formula  space group  system  method  result
Sc₂Ni₅B₄(001) surface  C2/m  without spin polarization  r²SCAN  surface energy σ 1.73 J/m²
Ba₃Bi₄O₁₂  Im3̄m  -  r2SCAN+rVV10  bulk elastic modulus 126 GPa
CoRu₃Sn  Cm  -  r²SCAN  theoretical density 11.09 g/cc; E_hull (compound itself excluded from the hull) 261 meV/atom; cohesive energy 5.16 eV atom⁻¹; D(E_F) 0.99 per eV per atom
BiScS₃  R3c  neutral missing Bi atom  r²SCAN  ΔM_tot per vacancy 1 μ_B
niningerite (magnesium sulfide)  -  (100) surface  r²SCAN  ionization potential (IP) 5.72 eV
Cd₅ZnO₆  C2/m  -  r²SCAN  electronic part of the relative permittivity at the r²SCAN level 5.73
FeCo₈  I4/mmm  -  r2SCAN+rVV10  magnetization M 1.93 μB per atom
LiSiF₅  C2/c  -  GW (G0W0@r2SCAN)  calculated bandgap 13.56 eV
calcium thiogallate  Cccm  -  r2SCAN+rVV10  ΔE_f -1.31 eV atom⁻¹
FeNiP  P-62m  -  r²SCAN  ΔE_f -0.42 eV atom⁻¹
CaZn₁₅Si₁₆As₁₆P₁₆  C2  -  r2SCANh  magnetization M 0.00 μB per atom
BaMgSi  P4/nmm  -  r²SCAN  ΔE_f -0.48 eV atom⁻¹
La₂Al₇(201̄) surface  C2/m  -  r²SCAN  workfunction 3.84 eV
Zr₅Sn₃O(112̄2) surface  P6₃/mcm  -  GGA-PBEsol  workfunction 3.85 eV
ordered Mg₀.₅Cd₀.₅Br₂  C2/m  -  HSE  magnetization M 0.00 μB per atom
Tl2SiSe3  P-1  neutral Se vacancy, Se-rich  r2SCAN+rVV10  formation energy E_f 2.09 eV